## cubic Ba₄SO₃ in Pm3̄m, no. 221
DFT-PBEsol results
remark: doubtful: the cell and its end members may not have kept one structure
BaO–BaS mixing energy (Fm3̄m endmembers as reference): 192.9 meV/atom